Calculated properties

Crystal; Symmetry; System; Theory; Result
orthorhombic BaGe2PN5; P2_12_12_1; -; r2SCAN+rVV10; ΔHf -0.71 eV per atom
monoclinic Sc3SeS3; Cc; -; r2SCAN; average volume per atom 20.7 Å^3/atom
Cu2GeTe2Se; Imm2; -; r2SCAN+rVV10, harmonic; "minimum r2SCAN phonon frequency at cell-doubling zone-boundary points (negative if imaginary) 40 1/cm; highest q = 0 phonon frequency from the analytic part of the r2SCAN dynamical matrix 225 1/cm; lowest optical phonon frequency ω_opt(Γ) in r2SCAN (< 0 if imaginary) 51 1/cm; first moment of the normalized r2SCAN phonon density of states 135 1/cm; r2SCAN zero-point vibrational energy 25.2 meV atom⁻¹; upper bound over lower bound of the lowest forbidden phonon frequency range (DFT-r2SCAN, 1 if there is none) 1.04"
rhombohedral PtS2 (platinum(IV) sulfide); R-3m; (0001) face; r2SCAN+D4; VBM depth below vacuum 6.21 eV
RhSn; P-62m; -; r2SCAN; magnetization M 0.00 Bohr magnetons per atom
tetragonal Pd5AgHg2; I4/mmm; (112) face; r2SCAN; specific surface energy 1.33 J/m^2
trigonal KGa5SnAsP5; P3m1; temperature: 300; HSE06; c-axis lattice thermal conductivity at 300 K from the Boltzmann transport equation with HSE06 1.70 W/m-K
orthorhombic CaY2BiTe2; Immm; -; r2SCAN+rVV10; calculated bandgap 0.00 eV
tetragonal LaIn14As; P4/mmm; -; r2SCAN+rVV10; "ρ 7.21 g cm⁻³; cohesive energy 2.98 eV per atom; Fermi-level density of states 0.43 per eV per atom"
LaHfO2N; Pnma; -; r2SCAN; r2SCAN electronic dielectric constant 6.02
hexagonal AlTi3N2; P6_3/mmc; -; r2SCAN; average volume per atom 11.8 Å^3/atom
tetragonal Hf5Si3; I4/mcm; -; r2SCAN; energy relative to the most stable decomposition products 79 meV atom⁻¹
orthorhombic Fe3Co3Ga2; Pmmm; -; r2SCAN; "shear modulus G 84 GPa; modulus of elasticity 218 GPa"
monoclinic La2Si2P5H; P2_1; (101) face; r2SCAN; specific surface energy 0.68 J/m^2
triclinic Hf4TiSn3O16; P1; -; r2SCAN; magnetization M 0.00 Bohr magnetons per atom
tetragonal Ta2Se; P4/nmm; -; optB86b-vdW; magnetization M 0.00 Bohr magnetons per atom